DFT results

r²SCAN run on double perovskite Sr2SmSbO6 (remark: 4f levels left out) finished: calculated band-gap energy = 4.64 eV
HSE run on In6Se3S2 (space group R-3m) finished: calculated band-gap energy = 0.00 eV
HSE run on Ca4ZnO5 (space group C2/m) finished: calculated band-gap energy = 5.01 eV
r2SCAN+rVV10 run on orthorhombic ZnSnN2 (space group Pna21) finished: calculated band-gap energy = 0.52 eV
HSE run on Sr3(AsO4)2 (strontium arsenate) (space group R-3m) finished: calculated band-gap energy = 6.17 eV
HSE run on BaMn2O3 (space group Immm) finished: calculated band-gap energy = 2.70 eV
HSE run on CdSnF6 (space group R-3) finished: calculated band-gap energy = 6.27 eV
HSE run on NaYS4 (space group P4/nbm) finished: calculated band-gap energy = 1.92 eV
r2SCAN+rVV10 run on RbMgCl3 (space group P63/mmc) finished: calculated band-gap energy = 5.82 eV
r2SCANh run on Ba15MgTe8O40 (space group P1) finished: calculated band-gap energy = 4.02 eV
r²SCAN run on ErPd2Ge (space group Pnma) (remark: 4f levels left out) finished: calculated band-gap energy = 0.00 eV
HSE run on MgBeTe2 (space group I-42d) finished: calculated band-gap energy = 2.89 eV